Q: What does DFT (PBE) give for Mn₃Cu₉Sm₂P₇ (space group Pm)?
A: The lattice parameter along the a axis is 9.545 Å, the unit-cell parameter b is 3.816 Å, the lattice constant c is 9.556 Å and the β (conventional cell) is 119.9 °.

Task: estimate the DFT (PBEsol) result for VTiZrN₃ (space group P3m1) (-3% biaxial strain in the (11-20) plane).
Answer: lattice parameter along the a axis 2.989 Å, lattice constant c 7.156 Å, calculated density 6.777 g/cm³, average nearest-neighbor distance ⟨d_NN⟩ 2.051 Å, shortest Ti–X distance (X in the first shell) 2.037 Å and first-shell Ti bond distance (max.) 2.136 Å